α-cristobalite SiO$_{2}$(101) with a single-silanol density of 4.9 nm⁻², band of the bend of OH bonded to Si (mixed with the Si-O stretch of OH bonded to Si; the higher in wavenumber of 2 such; one mode per cell) at the reacting site before the step O-HfCl3* + N2H4 → O-HfCl2(NHNH2)* + HCl (earlier: HfCl4 binds at O-H and loses Cl as HCl), 1.6 nm² surface cell
functional: DFT (PBEsol)
remark: not checked against measurements
IR intensity per cell from the dynamic dipole normal to the surface: 4.1 km/mol